Mo2V2S7Se [P3m1], Cr substituting for Mo (site 1 of 2), 1 in 6; LDA (remark: doubtful: it includes the strain energy of another functional's geometry); substitution energy 0.86 eV
Mg-Rh-Ga compound Mg₅Rh₄Ga₂ [P-1], (001) facet, thickness t = 7.5 Å; GGA-PBEsol; density of states within about 0.2 eV of the Fermi level 0.455 states/eV per atom
lanthanum palladium gold antimonide (La₂Pd₄AuSb₃) [C222], copper incorporated on the palladium sublattice (site 2 of 3), on 1 of 12 sublattice sites; TM (remark: doubtful: it includes the strain energy of another functional's geometry); substitution energy 0.76 eV
Sc-Ga compound Sc₃Ga [Pm-3m], neutral interstitial carbon, 32 atoms/cell; LDA; density of states within about 0.4 eV of the Fermi level 1.199 states/eV per atom
scandium iridium germanide (Sc₄Ir₇Ge₆) [Im-3m], silver incorporated on the iridium sublattice (6-fold site), 14.3% Ag substitution; OFR2; density of states within about 0.4 eV of the Fermi level 0.407 states/eV per atom
scandium bismuth sulfide (Sc₃BiS₆) [P2₁/m]; PET-MAD-S 1.6 (machine-learned potential); shear modulus (Hill average) 34.60 GPa; Young's modulus (Hill average) 88.98 GPa; Poisson's ratio (Hill average) 0.286; longitudinal speed of sound in a polycrystal 5.229 km/s; transverse speed of sound in a polycrystal 2.863 km/s; elastic Debye temperature 344.0 K
Al6AsSb5 [C2], (100) surface, 6.4 Å film; GGA-PBEsol; work function 5.08 eV
CaSc4Zn5 [P4/mmm], (110) surface, 9.5 Å film; BEEF-vdW; computed band gap 0.00 eV
Sc2ZrN3 [P-3m1], Mo substituting for Zr, 1 in 4; GGA-PBEsol; density of states within about 0.4 eV of the Fermi level 0.233 states/eV per atom
Ti-Au compound TiAu₂ [I4/mmm], tin incorporated on the titanium sublattice, 20% Sn substitution; HISS; density of states within about 0.4 eV of the Fermi level 0.194 states/eV per atom; spin polarisation near the Fermi level -11.59 %; net spin moment of the cell 4.173 μB; largest spin moment on one atom 0.978 μB
Sr-Ca-Al compound SrCa₂Al [P4/mmm], neutral aluminum vacancy, vs. pure elements, 32 atoms/cell; GGA-PBEsol; formation energy 0.64 eV
ordered Zr₀.₈Ti₀.₂C [I4/mmm], (110) facet, thickness t = 6.9 Å; HSE06; work function 3.83 eV
Ba-Au-In compound BaAu₂In [R-3m], strontium incorporated on the barium sublattice, on 1 of 8 sublattice sites; GGA-PBEsol; density of states within about 0.4 eV of the Fermi level 0.526 states/eV per atom
KGaPo₂ [I4/mcm], lead incorporated on the gallium sublattice, on 1 of 8 sublattice sites; BEEF-vdW (remark: doubtful: it includes the strain energy of another functional's geometry); substitution energy 0.45 eV
Sr-Ca compound Sr₂Ca [I4/mmm], (110) facet, thickness t = 14.5 Å; r²SCAN+D4; density of states within about 0.2 eV of the Fermi level 1.256 states/eV per atom
ordered Sn₀.₄Ge₀.₂Si₀.₄ [P1]; r²SCAN+SOC; computed widest gap near the Fermi level 0.431 eV; computed gap between filled and empty levels 0.431 eV